## tetragonal uranium diantimonide (USb<sub>2</sub>) [P4/nmm]
DFT-LDA results
remark: not the ground state; doubtful: it includes the strain energy of another functional's geometry
energy relative to the Pnma phase: -47.88 meV per atom

## PtMn [P4/mmm], +3% biaxial strain in the (100) plane, other dimensions held
GGA-PBEsol results
remark: doubtful: the run may have ended in a false, metastable or unconverged electronic or spin state
average DOS within approximately ±0.4 eV of the Fermi level: 0.590 states/eV per atom

## rhombohedral COTe [R3m], uniaxial strain ε = +1% along [11-20]
optB88-vdW results
strain-induced change in total energy: 0.081 meV per atom
uniaxial normal stress (compression negative): 0.096 GPa

## tetragonal ScTi<sub>2</sub>Fe<sub>3</sub> [P4/mmm]
SevenNet-l3i5 (machine-learned potential) results
second-order elastic constant C<sub>44</sub>: 38.77 GPa
Poisson's ratio (Voigt–Reuss–Hill average): 0.343
longitudinal wave speed c<sub>L</sub> in a polycrystal: 5.941 km/s
transverse elastic wave velocity in the polycrystal: 2.906 km/s
elastic Debye temperature θ<sub>D</sub>: 406.6 K

## stannite copper cadmium germanium selenide, -3% (100) biaxial strain
GGA-PBEsol results
strain-induced change in total energy: 8.820 meV per atom
direction-averaged in-plane stress σ<sub>ip</sub> (positive for tension): -2.060 GPa

## tetragonal Zr<sub>2</sub>VAg [P4/mmm]
N12 results
remark: without LO-TO splitting
top zone-centre optical mode: 254 cm-1

## tetragonal MnNiCd<sub>6</sub> [I4/mmm], under an applied pressure of 12 GPa
r²SCAN results
average DOS within approximately ±0.4 eV of the Fermi level: 0.347 states/eV per atom
maximum local spin moment: 3.513 μB

## GdSH [P4/nmm]
HSE06+SOC results
maximum local spin moment: 6.819 μB
maximum absolute local orbital moment: 0.009 μB

## triclinic CH<sub>3</sub>N<sub>3</sub>O<sub>2</sub>S [P-1], under an applied pressure of 1.5 GPa
HSE06+D3(BJ) results
computed band gap: 5.65 eV

## tetragonal CsKSe [P4/nmm]
M08-HX results
computed E<sub>g</sub> (direct): 4.404 eV
median energy of optical excitations: 7.939 eV

## cubic Pt<sub>3</sub>Au [Pm-3m]
r²SCAN results
enthalpy of formation: 0.06 eV/atom

## cubic La<sub>2</sub>AgGa [Fm-3m]
SG4 results
volume per atom: 26.2 Å³/atom